| formula | space group | system | functional | remark | result | experiment |
|---|---|---|---|---|---|---|
| MoIrGe2 | P21 | -0.8% biaxial strain in the (001) plane | r2SCAN meta-GGA | - | D(E) averaged from about 0.2 eV below to about 0.2 eV above EF 0.585 states/eV per atom | - |
| HfCrSb2 | P-3m1 | +2% biaxial strain in the (0001) plane | DFT-LDA | - | mean atomic volume 21.3 Å³/atom | - |
| hcp Cu | P63/mmc | - | EAM (force field) | - | lowest q = 0 optical phonon frequency ν_opt (minus sign if imaginary) 88.67 1/cm | - |
| TaTiRu2Co2 | Imm2 | -1.5% biaxial strain in the (010) plane | SevenNet-l3i5 (machine-learned potential) | - | mean atomic volume 13.7 Å³/atom | - |
| GdPr2Ga12 | Immm | - | PBE+U | - | unit-cell parameter a 4.168 Å; b 10.68 Å; lattice constant c 13.89 Å | - |
| Heusler Rh2CuSn | Fm-3m | +3.6% biaxial strain in the (001) plane | MACE-MPA-0 (machine-learned potential) | - | E_strained − E_unstrained 15.89 meV per atom; average in-plane stress (tensile positive) 5.130 GPa | - |
| ThCr2Si2-type LaPd2As2 | - | -2% biaxial strain in the (001) plane | DFT-LDA | - | D(E) averaged from about 0.2 eV below to about 0.2 eV above EF 0.320 states/eV per atom; E_strained − E_unstrained 6.247 meV per atom; average in-plane stress (tensile positive) -2.691 GPa | - |
| HfSiO4 | P-4m2 | at 20 GPa | HSE06@PBE | - | theoretical band-gap energy 4.18 eV | HfSiO4 (amorphous) at ambient pressure: band gap 6.0 eV |
| CoNbO4 | Cmmm | at 15 GPa | DFT (PBE) | - | theoretical band-gap energy 0.00 eV | - |
| elpasolite (K2NaAlF6) | - | -1% biaxial strain in the (111) plane | r2SCAN meta-GGA | doubtful | direction-averaged hole mass mh (harmonic mean) 3.568 m_0 | - |
| VPtTe4 | P2/m | +6.75% shear strain between [100] and [010] | optB88-vdW | - | D(E) averaged from about 0.2 eV below to about 0.2 eV above EF 0.621 states/eV per atom; spin polarisation in the vicinity of the Fermi level 49.69 %; maximum site-projected spin moment 1.837 μB | - |
| Na2SrSnO4 | P-6m2 | - | MACE-MPA-0 (machine-learned potential) | - | G_VRH 16.89 GPa; Young's modulus E in the Hill approximation 46.42 GPa; elastic constant C11 78.87 GPa; elastic constant C12 74.06 GPa; elastic constant C13 26.97 GPa; elastic constant C33 141.7 GPa | - |
| Ta4RuS8 | P-3m1 | +3% biaxial strain in the (0001) plane | revPBE | - | D(E) averaged from about 0.4 eV below to about 0.4 eV above EF 0.473 states/eV per atom | - |
| BaSr2Zr3O9 | P-3m1 | - | rigid-ion Morse (force field) | - | G_VRH 101.5 GPa; Young's modulus E in the Hill approximation 256.4 GPa; elastic constant C11 309.4 GPa; elastic constant C12 103.7 GPa; elastic constant C13 130.6 GPa; elastic constant C33 280.9 GPa | - |
| Ag6BiSbSe6 | R3 | +1.5% shear strain between [11-20] and [1-100] | DFT (PBE) | doubtful | CBM effective mass 0.39 m_0 | - |
| SbGa3P3As | Cm | - | DFT (PBE) | - | D(E) averaged from about 0.2 eV below to about 0.2 eV above EF 0.102 states/eV per atom | - |